First-principles data

Task: estimate the GFN1-xTB (tight binding) result for Nb8Cu [I4/mmm].
Answer: K_0 91 GPa